Crystal, System, Functional, Remark, Result
amorphous In-Ga-O with In:Ga = 1:2, "O atom (bonded to 2 In and 2 Ga at 1.86 to 2.20 Å), pristine, quenched model 1", r²SCAN, such values missed their lab check; a learned potential made the glass, ¹⁷O QCC (C_Q) -2.68 MHz; quadrupolar asymmetry 0.54
gas-phase reaction ReCp(CO)2(NCMe) → ReCp(CO)2 + MeCN, NCMe: acetonitrile, PBE0-D3(BJ), -, Re-N internuclear distance to the outgoing ligand in the undissociated reactant 2.013 Å; Σ(Wiberg-Mayer bond orders) to the leaving ligand 0.61; relaxed force constant of the bond that breaks 236 N/m; net Bader charge on the leaving group in the reactant -0.10 e; electronic dissociation energy to frozen fragments 199 kJ/mol